Calculated properties

| compound | symmetry | case | method | remark | result |
|---|---|---|---|---|---|
| α-cristobalite SiO2(101) with 4.9 single silanols per nm² | - | band of the O-H stretch of OH bonded to Hf and Si (one mode per cell) at the reacting site after the step Hf-O-H* + SiH(NMe2)3 → Hf-O-SiH(NMe2)2* + HNMe2 (earlier: HfCl4 binds at O-H and loses Cl as HCl, then H2O replaces the grafted group's Cl with OH, releasing HCl (three times)), 1.6 nm² cell | DFT-PBEsol | such values missed their lab check in r2SCAN+rVV10; the product may have lower forms | harmonic wavenumber 3556 cm-1 |
| Mo(110) (clean) | - | band of the C-H stretch of CH3 bonded to Mo and Si (the 2nd highest in wavenumber of 3 such; one mode per cell) at the reacting site after the step SiHMe3 → SiMe3* + H*, cell covering 1.1 square nanometres | DFT-PBEsol | such values missed their lab check in r2SCAN+rVV10; the product may have lower forms | harmonic wavenumber 2445 cm-1 |
| Ru(0001) (clean) | - | band of the skeletal bend at N bonded to two C and two Ru (mixed with the antisymmetric Ru-N stretch of N bonded to two C and two Ru; the 2nd highest in wavenumber of 3 such; one mode per cell) at the reacting site before the step NMe2* → MeN=CH2* + H* (earlier: NMe2 is adsorbed alone), cell covering 1.0 square nanometres | DFT-PBEsol | such values missed their lab check in r2SCAN+rVV10 | harmonic wavenumber 403 cm-1 |
| amorphous InGaZnO4 with 6.9 OH/nm² | - | band of the Si-O stretch of OH bonded to Si (mixed with the bend of OH bonded to Ga and In; bend of OH bonded to two Zn; one mode per cell) at the reacting site after the step O-SiH3* + H2O → O-SiH2(OH)* + H2 (earlier: SiH3(NiPr2) binds at O-H and loses NiPr2 as HNiPr2), cell covering 1.2 square nanometres | r2SCAN+rVV10 | such values missed their lab check in r2SCAN+rVV10; one small patch, and a learned potential made the glass; the product may have lower forms | harmonic wavenumber 906 cm-1 |
| (-111) facet of monoclinic HfO2 hydroxylated to 2.3 terminal and 2.3 bridging OH sites per nm² | - | band of the C-H stretch of CH3 bonded to C (mixed with the C-H stretch of CH2 bonded to C and Ga; one mode per cell) at the reacting site after the step O-H* + GaEt3 → O-GaEt2* + C2H6, cell covering 1.3 square nanometres | DFT-PBEsol | such values missed their lab check in r2SCAN+rVV10; the product may have lower forms | harmonic wavenumber 2976 cm-1 |
| wurtzite AlN | P63mc | B on Al's site next to Ge on Al's site, charge +1, Cs symmetry, local vibrational mode: the highest of 2, mostly of atoms other than the defect's B, in a phonon gap | PBEsol at r2SCAN's lattice | its lab check passed, but had no case like this | harmonic wavenumber 602 cm-1 |
| Ir(111) (clean) | - | band of the rock of CH3 bonded to Si (the highest in wavenumber of 3 such; 3 modes per cell) at the reacting site before the step SiMe3* → SiMe2* + Me* (earlier: SiMe3(NMe2) dissociates at its bond to NMe2), cell covering 1.0 square nanometres | rev-vdW-DF2 | such values missed their lab check in r2SCAN+rVV10 | harmonic wavenumber (intensity-weighted mean) 805 cm-1 |
| hydroxylated anatase TiO2(001) surface (4.7 terminal OH/nm²) | - | band of the bend of OH bonded to Ti (mixed with the torsion of OH bonded to Ti; the 3rd highest in wavenumber of 4 such; 2 modes per cell), cell covering 1.3 square nanometres | rev-vdW-DF2 | such values missed their lab check in r2SCAN+rVV10; the real surface's full reconstruction is left out | harmonic wavenumber (intensity-weighted mean) 747 cm-1 |
| Si(111) with a full monolayer of H in on-top sites | - | band of the symmetric Si-C stretch of CH3 bonded to Si (mixed with the bend of SiH bonded to three Si; one mode per cell) at the reacting site after the step Si-H* + SiMe3(NMe2) → Si-SiMe3* + HNMe2, cell covering 1.2 square nanometres | rev-vdW-DF2 | the product may have lower forms | harmonic wavenumber 607 cm-1 |
| alpha-GaN | - | O at an interstitial site (O_i), charge -2, C3v symmetry, local vibrational mode: the highest of 3 found about its light atoms, degenerate | RPBE at r2SCAN's lattice | - | harmonic wavenumber 852 cm-1 |
| OH-terminated α-Al2O3(0001) with 15.3 bridging OH nm⁻² | - | band of the antisymmetric C-H stretch of CH3 bonded to Si (6 modes per cell) at the reacting site before the step O-SiMe3* + AlMe3 → O-AlMe2* + SiMe4 (earlier: SiMe3(NMe2) binds at O-H and loses NMe2 as HNMe2), cell covering 1.4 square nanometres | rev-vdW-DF2 | such values missed their lab check in r2SCAN+rVV10 | harmonic wavenumber (intensity-weighted mean) 2997 cm-1 |